Simulation summary

| Formula | Symmetry | Functional | Bulk modulus [GPa] |
|---|---|---|---|
| B2 ZnTi | - | r2SCAN meta-GGA | 126 |
| ordered In0.75Al0.25N | Pmm2, #25 | DFT (PBEsol) | 148 |